Computed values

orthorhombic disilver trioxide [Fdd2, orthorhombic]
functional: r2SCAN meta-GGA
computed band gap: 0.71 eV

rhombohedral Au3K2RbSb2 [R-3m, rhombohedral], start: r²SCAN
functional: GW (G0W0 from r2SCAN)
computed band gap: 1.58 eV

trigonal Na3F5 [P-3m1, trigonal]
functional: HSE06 hybrid DFT
computed band gap: 4.32 eV

B1 magnesium telluride
functional: HSE06 hybrid DFT
computed band gap: 1.08 eV
measured: MgTe (phase not stated): band gap 3.49 eV

monoclinic ordered Sn0.5Ge0.5I2 [Pm, monoclinic]
functional: HSE06+D3
computed band gap: 1.33 eV

LuAlF6 [Fm-3m]
functional: PBE0
computed band gap: 10.25 eV

orthorhombic BiLiO2 [Pccm, orthorhombic]
functional: r2SCAN meta-GGA
computed band gap: 2.60 eV

trigonal ordered Zr0.5Ti0.5Te2 [P-3m1, trigonal]
functional: r2SCAN+rVV10
computed band gap: 0.00 eV

Li2AuAlAs2 [Ibam]
functional: HSE06 with spin-orbit coupling
computed band gap: 0.83 eV

rhombohedral WCdPb2O6 [R3, rhombohedral]
functional: HSE06 hybrid DFT
computed band gap: 3.72 eV

hexagonal GaFe6As [P-6m2, hexagonal]
functional: r2SCAN meta-GGA
computed band gap: 0.00 eV

rhombohedral CeLi4Ge2 [R-3m, rhombohedral]
functional: HSE06 hybrid DFT
computed band gap: 0.26 eV

orthorhombic SrHgS4C4N4 [I222, orthorhombic], start: r²SCAN
functional: GW (G0W0 from r2SCAN)
computed band gap: 4.21 eV

monoclinic LiInC2O6 [C2/c, monoclinic]
functional: HSE06 hybrid DFT
computed band gap: 5.54 eV

tetragonal Ba3Na2Po2F4 [I4/mmm, tetragonal]
functional: HSE06 hybrid DFT
computed band gap: 2.80 eV

tetragonal Bi3Ba4KO [I4/mcm, tetragonal]
functional: G0W0 with spin-orbit coupling
computed band gap: 1.44 eV